Q: What does r²SCAN give for Ga₆As₅N (P31m) (remark: doubtful: it includes the strain energy of another functional's geometry)?
A: The GaN–GaAs mixing energy (P63mc endmembers as reference) is 88.56 meV/atom.